Simulation summary

PBEsol run on HgAgPS4 [Pc, #7], point defect Sb_{S} (site 1 of 4), 1-in-16 replacement finished: total spin magnetic moment of the cell = 1 μB, largest local magnetic moment (spin contribution) = 0.226 μB
TASK run on TlBa2KI6 [R3, #146], point defect Cs_{Ba} (site 1 of 2), 1-in-8 replacement finished: total spin magnetic moment of the cell = 1 μB, largest local magnetic moment (spin contribution) = 0.232 μB